Relaxed structures from a DFT study of the etch step (*Ge)2(*GeH)Ge(SH) + H2O(g) → (*Ge)(*GeH)Ge(OH)(SH) + *GeH (H2O breaking the Ge-Ge back bond) on Ge(100)-(2×1), with one SH and one H on each dimer, and every SH on the same side of the row

They can include metastable forms and reference structures, such as a clean host or a free molecule. Learned potentials proposed many of the starting structures, and made any amorphous part.

A slab (Ge56H26OS4), relaxed in r2SCAN+rVV10 with the first 32 atoms held:
87
Lattice="11.3135 0 0 0 11.3135 0 0 0 27.5" pbc="T T F"
H 3.677 0.849 6.008
H 9.332 0.846 6.002
H 4.809 1.98 6.006
H 10.468 1.982 6.001
H 0.847 3.673 6.001
H 6.505 3.678 6.008
H 1.982 4.81 6.002
H 7.637 4.81 6.006
H 3.674 6.501 6
H 9.333 6.506 6.008
H 4.812 7.637 6.001
H 10.465 7.64 6.005
H 0.85 9.334 6.009
H 6.503 9.33 6.001
H 1.98 10.467 6.006
H 7.641 10.466 6
Ge 2.828 0 6.938
Ge 8.485 0 6.938
Ge 0 2.828 6.938
Ge 5.657 2.828 6.938
Ge 2.828 5.657 6.938
Ge 8.485 5.657 6.938
Ge 0 8.485 6.938
Ge 5.657 8.485 6.938
Ge 1.414 1.414 8.353
Ge 7.071 1.414 8.353
Ge 4.243 4.243 8.353
Ge 9.899 4.243 8.353
Ge 1.414 7.071 8.353
Ge 7.071 7.071 8.353
Ge 4.243 9.899 8.353
Ge 9.899 9.899 8.353
Ge 11.292 0.021 9.759
Ge 2.808 2.85 9.758
Ge 8.506 2.808 9.758
Ge 0.021 5.636 9.758
Ge 5.635 5.681 9.761
Ge 2.849 8.467 9.758
Ge 8.462 8.505 9.76
Ge 5.677 11.291 9.758
Ge 4.242 1.414 11.086
Ge 7.074 4.245 11.088
Ge 9.898 7.07 11.089
Ge 1.418 9.904 11.089
Ge 9.896 1.412 11.249
Ge 1.418 4.245 11.249
Ge 4.245 7.079 11.253
Ge 7.061 9.889 11.253
Ge 5.665 2.823 12.448
Ge 0.009 8.478 12.45
Ge 8.488 5.656 12.461
Ge 2.844 11.304 12.457
Ge 0.001 2.829 12.699
Ge 2.833 5.665 12.706
Ge 5.646 8.489 12.733
Ge 8.471 11.309 12.699
Ge 1.495 1.343 13.983
Ge 6.988 1.478 14.005
Ge 4.331 4.176 13.989
Ge 9.831 4.31 14.003
Ge 7.139 6.989 14.021
Ge 1.346 7.149 14.012
Ge 9.975 9.829 13.983
Ge 4.164 9.983 14.041
Ge 9.054 7.931 15.229
Ge 0.522 10.799 15.245
Ge 5.114 0.554 15.278
Ge 3.342 2.332 15.25
Ge 7.99 3.313 15.256
Ge 6.23 5.079 15.27
Ge 10.816 6.154 15.268
Ge 2.286 9.021 15.275
H 5.488 0.226 16.735
H 8.344 2.96 16.708
H 11.154 5.815 16.727
O 5.435 8.586 16.654
H 2.603 8.662 16.737
H 6.363 8.769 16.896
H 4.914 9.193 17.189
S 11.292 0.227 17.287
S 2.653 2.969 17.282
H 5.375 6.688 17.263
H 3.667 3.848 17.445
S 8.602 8.602 17.353
S 5.868 5.438 17.458
H 10.732 10.379 17.677
H 8.268 7.369 17.785

A slab (Ge56H26OS4), relaxed in r2SCAN+rVV10 with the first 32 atoms held:
87
Lattice="11.3135 0 0 0 11.3135 0 0 0 27.5" pbc="T T F"
H 3.677 0.849 6.008
H 9.332 0.846 6.002
H 4.809 1.98 6.006
H 10.468 1.982 6.001
H 0.847 3.673 6.001
H 6.505 3.678 6.008
H 1.982 4.81 6.002
H 7.637 4.81 6.006
H 3.674 6.501 6
H 9.333 6.506 6.008
H 4.812 7.637 6.001
H 10.465 7.64 6.005
H 0.85 9.334 6.009
H 6.503 9.33 6.001
H 1.98 10.467 6.006
H 7.641 10.466 6
Ge 2.828 0 6.938
Ge 8.485 0 6.938
Ge 0 2.828 6.938
Ge 5.657 2.828 6.938
Ge 2.828 5.657 6.938
Ge 8.485 5.657 6.938
Ge 0 8.485 6.938
Ge 5.657 8.485 6.938
Ge 1.414 1.414 8.353
Ge 7.071 1.414 8.353
Ge 4.243 4.243 8.353
Ge 9.899 4.243 8.353
Ge 1.414 7.071 8.353
Ge 7.071 7.071 8.353
Ge 4.243 9.899 8.353
Ge 9.899 9.899 8.353
Ge 11.292 0.021 9.76
Ge 2.808 2.85 9.758
Ge 8.505 2.811 9.758
Ge 0.02 5.635 9.758
Ge 5.635 5.68 9.762
Ge 2.852 8.465 9.758
Ge 8.462 8.505 9.759
Ge 5.677 11.29 9.758
Ge 4.243 1.413 11.084
Ge 7.074 4.248 11.092
Ge 9.896 7.068 11.088
Ge 1.421 9.904 11.086
Ge 9.896 1.415 11.249
Ge 1.417 4.245 11.249
Ge 4.245 7.079 11.256
Ge 7.06 9.887 11.252
Ge 5.663 2.822 12.446
Ge 0.014 8.474 12.441
Ge 8.484 5.661 12.469
Ge 2.843 11.306 12.457
Ge 11.311 2.833 12.701
Ge 2.832 5.662 12.707
Ge 5.651 8.486 12.737
Ge 8.469 11.311 12.695
Ge 1.494 1.347 13.984
Ge 6.987 1.478 14.005
Ge 4.329 4.172 13.987
Ge 9.829 4.316 14.008
Ge 7.141 6.992 14.039
Ge 1.338 7.143 14.012
Ge 9.981 9.828 13.966
Ge 4.17 9.984 14.037
Ge 9.055 7.954 15.24
Ge 0.535 10.787 15.232
Ge 5.113 0.553 15.28
Ge 3.341 2.332 15.258
Ge 7.984 3.316 15.257
Ge 6.22 5.078 15.275
Ge 10.805 6.162 15.28
Ge 2.296 9.01 15.266
O 5.439 8.563 16.646
H 5.491 0.221 16.735
H 8.34 2.956 16.707
H 11.157 5.82 16.733
H 2.603 8.662 16.733
H 6.37 8.666 16.927
H 8.847 9.897 17.145
H 4.949 9.188 17.19
S 0.027 0.177 17.308
S 2.66 2.969 17.291
H 5.333 6.653 17.272
H 3.659 3.872 17.43
S 8.602 8.593 17.38
S 5.831 5.406 17.458
H 11.217 10.252 17.817

A slab (Ge56H26OS4), relaxed in r2SCAN+rVV10 with the first 32 atoms held:
87
Lattice="11.3135 0 0 0 11.3135 0 0 0 27.5" pbc="T T F"
H 3.677 0.849 6.008
H 9.332 0.846 6.002
H 4.809 1.98 6.006
H 10.468 1.982 6.001
H 0.847 3.673 6.001
H 6.505 3.678 6.008
H 1.982 4.81 6.002
H 7.637 4.81 6.006
H 3.674 6.501 6
H 9.333 6.506 6.008
H 4.812 7.637 6.001
H 10.465 7.64 6.005
H 0.85 9.334 6.009
H 6.503 9.33 6.001
H 1.98 10.467 6.006
H 7.641 10.466 6
Ge 2.828 0 6.938
Ge 8.485 0 6.938
Ge 0 2.828 6.938
Ge 5.657 2.828 6.938
Ge 2.828 5.657 6.938
Ge 8.485 5.657 6.938
Ge 0 8.485 6.938
Ge 5.657 8.485 6.938
Ge 1.414 1.414 8.353
Ge 7.071 1.414 8.353
Ge 4.243 4.243 8.353
Ge 9.899 4.243 8.353
Ge 1.414 7.071 8.353
Ge 7.071 7.071 8.353
Ge 4.243 9.899 8.353
Ge 9.899 9.899 8.353
Ge 11.292 0.021 9.758
Ge 8.503 2.811 9.759
Ge 2.808 2.85 9.759
Ge 0.019 5.637 9.759
Ge 5.637 5.679 9.762
Ge 2.852 8.462 9.757
Ge 8.462 8.506 9.761
Ge 5.678 11.291 9.756
Ge 4.242 1.41 11.084
Ge 7.073 4.248 11.096
Ge 9.894 7.066 11.092
Ge 1.421 9.902 11.082
Ge 9.894 1.413 11.247
Ge 1.416 4.247 11.249
Ge 4.253 7.08 11.255
Ge 7.059 9.891 11.253
Ge 5.664 2.816 12.45
Ge 0.013 8.477 12.441
Ge 8.477 5.666 12.476
Ge 2.851 11.293 12.452
Ge 8.468 0 12.7
Ge 11.311 2.83 12.695
Ge 2.834 5.667 12.705
Ge 5.645 8.498 12.737
Ge 1.498 1.339 13.96
Ge 6.982 1.478 14.018
Ge 4.314 4.156 13.988
Ge 9.827 4.309 14.002
Ge 7.131 7.01 14.044
Ge 1.356 7.163 14.01
Ge 9.979 9.828 13.971
Ge 4.167 9.983 14.052
Ge 6.205 5.078 15.246
Ge 9.079 7.929 15.23
Ge 0.527 10.8 15.228
Ge 5.122 0.534 15.301
Ge 3.343 2.302 15.255
Ge 7.987 3.32 15.268
Ge 10.833 6.148 15.256
Ge 2.298 9.022 15.295
O 5.539 8.621 16.399
H 8.337 2.978 16.724
H 11.163 5.818 16.72
H 5.27 7.751 16.736
H 2.616 8.652 16.749
H 5.492 0.205 16.751
H 6.395 8.773 16.829
S 11.244 0.301 17.236
S 2.721 3.032 17.279
S 5.482 5.467 17.357
S 8.74 8.621 17.377
H 2.013 1.922 17.574
H 10.783 10.439 17.709
H 6.679 5.878 17.816
H 8.825 7.393 17.918

A slab (Ge56H26OS4), relaxed in r2SCAN+rVV10 with the first 32 atoms held:
87
Lattice="11.3135 0 0 0 11.3135 0 0 0 27.5" pbc="T T F"
H 3.677 0.849 6.008
H 9.332 0.846 6.002
H 4.809 1.98 6.006
H 10.468 1.982 6.001
H 0.847 3.673 6.001
H 6.505 3.678 6.008
H 1.982 4.81 6.002
H 7.637 4.81 6.006
H 3.674 6.501 6
H 9.333 6.506 6.008
H 4.812 7.637 6.001
H 10.465 7.64 6.005
H 0.85 9.334 6.009
H 6.503 9.33 6.001
H 1.98 10.467 6.006
H 7.641 10.466 6
Ge 2.828 0 6.938
Ge 8.485 0 6.938
Ge 0 2.828 6.938
Ge 5.657 2.828 6.938
Ge 2.828 5.657 6.938
Ge 8.485 5.657 6.938
Ge 0 8.485 6.938
Ge 5.657 8.485 6.938
Ge 1.414 1.414 8.353
Ge 7.071 1.414 8.353
Ge 4.243 4.243 8.353
Ge 9.899 4.243 8.353
Ge 1.414 7.071 8.353
Ge 7.071 7.071 8.353
Ge 4.243 9.899 8.353
Ge 9.899 9.899 8.353
Ge 11.292 0.021 9.759
Ge 8.503 2.812 9.759
Ge 2.808 2.85 9.758
Ge 0.022 5.635 9.757
Ge 5.636 5.68 9.762
Ge 2.853 8.463 9.758
Ge 8.462 8.505 9.759
Ge 5.677 11.291 9.758
Ge 4.245 1.416 11.085
Ge 7.072 4.248 11.094
Ge 9.896 7.066 11.086
Ge 1.422 9.903 11.083
Ge 9.895 1.414 11.247
Ge 1.418 4.246 11.25
Ge 4.246 7.077 11.258
Ge 7.06 9.887 11.251
Ge 0.014 8.473 12.439
Ge 5.659 2.827 12.453
Ge 8.485 5.662 12.468
Ge 2.844 11.305 12.452
Ge 11.308 2.835 12.697
Ge 2.836 5.659 12.711
Ge 5.653 8.484 12.736
Ge 8.468 11.312 12.694
Ge 1.496 1.353 13.974
Ge 6.99 1.483 14.005
Ge 4.335 4.177 14.007
Ge 9.829 4.316 14.007
Ge 7.143 6.991 14.038
Ge 1.339 7.142 14.01
Ge 9.977 9.824 13.963
Ge 4.175 9.987 14.033
Ge 9.055 7.951 15.243
Ge 0.539 10.784 15.213
Ge 5.117 0.554 15.277
Ge 3.343 2.328 15.259
Ge 7.984 3.321 15.259
Ge 6.225 5.09 15.294
Ge 10.806 6.162 15.277
Ge 2.302 9.01 15.26
O 5.449 8.608 16.62
H 5.486 0.228 16.736
H 8.347 2.955 16.706
H 11.159 5.819 16.731
H 2.601 8.678 16.734
H 6.378 8.729 16.9
H 4.944 9.196 17.19
H 8.984 9.852 17.193
S 11.31 0.152 17.305
S 2.755 3.012 17.306
H 5.396 6.706 17.255
S 8.591 8.576 17.381
H 1.942 1.954 17.516
S 5.851 5.446 17.461
H 0.139 10.252 17.868

A slab (Ge56H26OS4), relaxed in r2SCAN+rVV10 with the first 32 atoms held:
87
Lattice="11.3135 0 0 0 11.3135 0 0 0 27.5" pbc="T T F"
H 3.677 0.849 6.008
H 9.332 0.846 6.002
H 4.809 1.98 6.006
H 10.468 1.982 6.001
H 0.847 3.673 6.001
H 6.505 3.678 6.008
H 1.982 4.81 6.002
H 7.637 4.81 6.006
H 3.674 6.501 6
H 9.333 6.506 6.008
H 4.812 7.637 6.001
H 10.465 7.64 6.005
H 0.85 9.334 6.009
H 6.503 9.33 6.001
H 1.98 10.467 6.006
H 7.641 10.466 6
Ge 2.828 0 6.938
Ge 8.485 0 6.938
Ge 0 2.828 6.938
Ge 5.657 2.828 6.938
Ge 2.828 5.657 6.938
Ge 8.485 5.657 6.938
Ge 0 8.485 6.938
Ge 5.657 8.485 6.938
Ge 1.414 1.414 8.353
Ge 7.071 1.414 8.353
Ge 4.243 4.243 8.353
Ge 9.899 4.243 8.353
Ge 1.414 7.071 8.353
Ge 7.071 7.071 8.353
Ge 4.243 9.899 8.353
Ge 9.899 9.899 8.353
Ge 11.298 5.65 9.748
Ge 11.291 0.029 9.761
Ge 2.811 2.846 9.75
Ge 8.506 2.822 9.76
Ge 5.639 5.683 9.768
Ge 2.866 8.465 9.755
Ge 8.462 8.497 9.768
Ge 5.688 11.267 9.764
Ge 4.26 1.406 11.068
Ge 7.088 4.265 11.107
Ge 9.87 7.061 11.128
Ge 1.435 9.908 11.066
Ge 1.371 4.24 11.188
Ge 9.892 1.428 11.251
Ge 4.243 7.069 11.269
Ge 7.065 9.853 11.286
Ge 5.669 2.828 12.423
Ge 0.027 8.493 12.417
Ge 2.86 11.308 12.441
Ge 8.481 5.639 12.557
Ge 2.738 5.66 12.623
Ge 8.467 0.015 12.691
Ge 0.014 2.845 12.698
Ge 5.658 8.433 12.808
Ge 4.215 4.158 13.835
Ge 10.036 9.889 13.92
Ge 1.547 1.381 13.97
Ge 6.975 1.496 13.997
Ge 1.326 7.159 13.993
Ge 4.183 10.003 14.037
Ge 9.893 4.325 14.068
Ge 7.205 6.973 14.193
H 5.173 5.166 14.478
Ge 9.101 8.094 15.243
Ge 0.593 10.811 15.201
Ge 5.127 0.568 15.299
Ge 3.375 2.373 15.266
Ge 8.132 3.182 15.317
Ge 10.823 6.233 15.343
Ge 2.322 9.006 15.255
Ge 6.909 5.224 16.03
H 8.666 2.577 16.632
H 5.505 0.216 16.744
H 2.635 8.656 16.717
O 5.273 5.053 16.764
H 11.293 5.891 16.758
H 10.547 0.93 17.098
S 8.275 9.07 17.104
S 2.716 3.096 17.272
H 9.426 9.709 17.424
S 0.134 11.28 17.372
H 1.898 2.039 17.475
H 5.388 5.04 17.723
S 8.22 5.515 17.844
H 8.101 6.862 17.947

A slab (Ge56H26OS4), relaxed in r2SCAN+rVV10 with the first 32 atoms held:
87
Lattice="11.3135 0 0 0 11.3135 0 0 0 27.5" pbc="T T F"
H 3.677 0.849 6.008
H 9.332 0.846 6.002
H 4.809 1.98 6.006
H 10.468 1.982 6.001
H 0.847 3.673 6.001
H 6.505 3.678 6.008
H 1.982 4.81 6.002
H 7.637 4.81 6.006
H 3.674 6.501 6
H 9.333 6.506 6.008
H 4.812 7.637 6.001
H 10.465 7.64 6.005
H 0.85 9.334 6.009
H 6.503 9.33 6.001
H 1.98 10.467 6.006
H 7.641 10.466 6
Ge 2.828 0 6.938
Ge 8.485 0 6.938
Ge 0 2.828 6.938
Ge 5.657 2.828 6.938
Ge 2.828 5.657 6.938
Ge 8.485 5.657 6.938
Ge 0 8.485 6.938
Ge 5.657 8.485 6.938
Ge 1.414 1.414 8.353
Ge 7.071 1.414 8.353
Ge 4.243 4.243 8.353
Ge 9.899 4.243 8.353
Ge 1.414 7.071 8.353
Ge 7.071 7.071 8.353
Ge 4.243 9.899 8.353
Ge 9.899 9.899 8.353
Ge 11.29 0.029 9.76
Ge 2.81 2.846 9.752
Ge 8.506 2.822 9.76
Ge 5.64 5.683 9.768
Ge 11.298 5.651 9.75
Ge 2.867 8.463 9.753
Ge 8.462 8.496 9.77
Ge 5.688 11.269 9.764
Ge 4.263 1.41 11.07
Ge 7.092 4.27 11.107
Ge 9.871 7.063 11.133
Ge 1.435 9.906 11.061
Ge 1.372 4.243 11.191
Ge 9.889 1.427 11.251
Ge 4.246 7.07 11.268
Ge 7.061 9.853 11.287
Ge 5.675 2.834 12.424
Ge 0.027 8.496 12.419
Ge 2.865 11.299 12.431
Ge 8.479 5.643 12.565
Ge 2.742 5.667 12.624
Ge 8.461 0.012 12.691
Ge 0.013 2.842 12.695
Ge 5.654 8.436 12.815
Ge 4.201 4.144 13.831
Ge 1.526 1.347 13.942
Ge 10.026 9.883 13.923
Ge 6.966 1.49 13.999
Ge 1.338 7.172 13.995
Ge 4.165 9.994 14.044
Ge 9.883 4.31 14.07
Ge 7.197 6.974 14.209
H 5.127 5.116 14.574
Ge 3.331 2.353 15.233
Ge 9.128 8.062 15.246
Ge 0.542 10.84 15.223
Ge 5.106 0.569 15.293
Ge 8.132 3.157 15.329
Ge 10.846 6.211 15.328
Ge 2.289 9.033 15.274
Ge 6.91 5.203 16.024
H 5.489 0.223 16.739
H 8.655 2.573 16.651
H 2.628 8.653 16.724
H 11.294 5.894 16.756
O 5.315 5.099 16.884
S 11.268 0.309 17.241
S 2.585 3.071 17.205
S 8.444 9.018 17.208
H 10.081 10.979 17.238
H 3.601 3.959 17.285
H 5.538 5.189 17.82
S 8.248 5.495 17.827
H 9.566 8.726 17.89
H 7.977 6.813 17.977

A slab (Ge56H26OS4), relaxed in r2SCAN+rVV10 with the first 32 atoms held:
87
Lattice="11.3135 0 0 0 11.3135 0 0 0 27.5" pbc="T T F"
H 3.677 0.849 6.008
H 9.332 0.846 6.002
H 4.809 1.98 6.006
H 10.468 1.982 6.001
H 0.847 3.673 6.001
H 6.505 3.678 6.008
H 1.982 4.81 6.002
H 7.637 4.81 6.006
H 3.674 6.502 6
H 9.333 6.506 6.008
H 4.812 7.638 6.001
H 10.465 7.64 6.005
H 0.85 9.334 6.009
H 6.503 9.33 6.001
H 1.98 10.467 6.006
H 7.641 10.466 6
Ge 2.828 0 6.938
Ge 8.485 0 6.938
Ge 0 2.828 6.938
Ge 5.657 2.828 6.938
Ge 2.828 5.657 6.938
Ge 8.485 5.657 6.938
Ge 0 8.485 6.938
Ge 5.657 8.485 6.938
Ge 1.414 1.414 8.353
Ge 7.071 1.414 8.353
Ge 4.243 4.243 8.353
Ge 9.899 4.243 8.353
Ge 1.414 7.071 8.353
Ge 7.071 7.071 8.353
Ge 4.243 9.899 8.353
Ge 9.899 9.899 8.353
Ge 11.3 5.649 9.749
Ge 11.29 0.03 9.761
Ge 2.81 2.846 9.752
Ge 8.505 2.821 9.759
Ge 5.64 5.683 9.768
Ge 2.866 8.463 9.752
Ge 8.462 8.497 9.769
Ge 5.686 11.27 9.766
Ge 4.261 1.412 11.075
Ge 7.091 4.266 11.106
Ge 9.871 7.061 11.126
Ge 1.436 9.907 11.061
Ge 1.373 4.24 11.192
Ge 9.889 1.43 11.251
Ge 4.244 7.07 11.266
Ge 7.063 9.856 11.286
Ge 5.675 2.834 12.431
Ge 0.028 8.494 12.412
Ge 2.859 11.304 12.44
Ge 8.485 5.636 12.557
Ge 2.742 5.664 12.625
Ge 8.464 0.017 12.691
Ge 0.011 2.843 12.701
Ge 5.655 8.435 12.806
Ge 4.201 4.145 13.841
Ge 10.034 9.889 13.912
Ge 1.527 1.358 13.964
Ge 6.968 1.491 14.006
Ge 1.324 7.158 13.988
Ge 4.178 9.998 14.04
Ge 9.89 4.323 14.077
Ge 7.207 6.978 14.183
H 5.122 5.116 14.588
Ge 9.099 8.1 15.232
Ge 0.58 10.801 15.21
Ge 5.112 0.565 15.304
Ge 3.344 2.353 15.25
Ge 8.124 3.175 15.327
Ge 10.823 6.239 15.343
Ge 2.313 9.004 15.254
Ge 6.929 5.24 16.029
H 8.653 2.58 16.647
H 2.63 8.648 16.715
H 5.489 0.218 16.75
H 11.309 5.911 16.755
O 5.339 5.145 16.895
H 10.644 0.997 17.109
S 8.266 9.084 17.085
S 2.617 3.073 17.23
H 3.568 4.033 17.254
H 9.404 9.759 17.382
S 0.144 11.269 17.373
H 5.562 5.245 17.83
S 8.302 5.53 17.804
H 8.185 6.876 17.917
